According to HSE06 on r2SCAN geometries, the recoil ejection of GeO from the surface of oxygen-modified germanium (100) (starting surface: clean, p(2×2) asymmetric dimers, amount added: 6.3 atoms/nm²) (kick along the outward normal to the group GeO as a whole with ligands that it shared with its neighbours, which has 1 Ge-O and 1 O-Ge bonds to the surface and whose Ge is outermost, 1.28 nm² cell at 0 K) (remark: the same calculation in r2SCAN missed its lab check on differences between elements' cohesive energies) has a frozen-atom removal energy (to take neutral GeO far away with every atom frozen) of 5.92 eV.
According to PBEsol on r2SCAN geometries, the recoil ejection of HfF3 from the surface of rearranged form of fluorinated monoclinic HfO2(-111), with F, then modified (O replaced by 2 F: 0.8 per nm²) (kick along the outward normal to the group HfF3 as a whole, which has 3 Hf-F bonds to the surface and whose Hf lies 1.07 Å below the highest atom, 1.31 nm² cell at 0 K) (remark: not checked against measurements) has a frozen-atom removal energy (to take neutral HfF3 far away with every atom frozen) of 8.61 eV.
According to PBEsol on r2SCAN geometries, the recoil ejection of Al from the surface of initially clean Al(110) with 6.7 Cl atoms added per nm² (Al given momentum along the outward surface normal, 7 Al-Al and 2 Al-Cl bonds to the rest of the surface, Δz = 2.08 Å below the highest atom, 0.90 nm² cell, 0 K) (remark: the same calculation in r2SCAN missed its lab check on differences between elements' cohesive energies) has a frozen-atom removal energy (to take neutral Al far away with every atom frozen) of 4.56 eV.
According to RPBE on r2SCAN geometries, the recoil ejection of F from the surface of H/Si(110) (initially one H atop each surface Si) with 9.6 × 10¹⁴ cm⁻² of the H replaced by F (F bonded to 1 surface Si atom and 0.05 Å lower than the highest atom, initial velocity along the outward normal, 1.25 nm² supercell, T = 0 K) (remark: the same calculation in r2SCAN missed its lab check on differences between elements' cohesive energies) has a frozen-atom removal energy (to take neutral F far away with every atom frozen) of 5.40 eV.
At the PBEsol on r2SCAN geometries level, the recoil ejection of N from the surface of freestanding monolayer h-BN (outermost surface N, 3-fold coordinated to B, kicked straight out along the normal, lateral cell area 4.06 nm², 0 K) (remark: not checked against measurements) shows a frozen-atom removal energy (to take neutral N far away with every atom frozen) of 13.56 eV.
At the PBEsol on r2SCAN geometries level, the recoil ejection of SF2 from the surface of fluorine-modified monolayer MoS2 with 1.4 F per nm² (entire SF2 fragment knocked perpendicularly away from the surface, initially held by 3 S–Mo bonds with its S atom 1.35 Å lower than the highest atom, lateral cell area 1.40 nm², 0 K) (remark: not checked against measurements) shows a frozen-atom removal energy (to take neutral SF2 far away with every atom frozen) of 3.12 eV.
According to PBEsol on r2SCAN geometries, the recoil ejection of AlCl from the surface of α-Al2O3(0001) slab with O exchanged for 2 Cl at a density of 5.1 per nm², starting from the clean surface (kick along the outward normal to the group fragment of 1 Al and 1 Cl as a whole with ligands that it shared with its neighbours, which has 2 Al-O, 2 Al-Cl and 1 Cl-Al bonds to the surface and whose Al lies 4.32 Å below the highest atom, 1.37 nm² cell at 0 K) (remark: not checked against measurements) has a frozen-atom removal energy (to take neutral fragment of 1 Al and 1 Cl far away with every atom frozen) of 10.11 eV.
According to r2SCAN+rVV10 on r2SCAN geometries, the recoil ejection of TiO from the surface of initially bare TiN(100), then modified (added O: 8.4 per nm²) (kick along the outward normal to the group TiO as a whole with ligands that it shared with its neighbours, which has 1 Ti-N, 3 Ti-O and 1 O-Ti bonds to the surface and whose Ti lies 0.25 Å below the highest atom, 0.71 nm² cell at 0 K) (remark: not checked against measurements) has a frozen-atom removal energy (to take neutral TiO far away with every atom frozen) of 16.01 eV.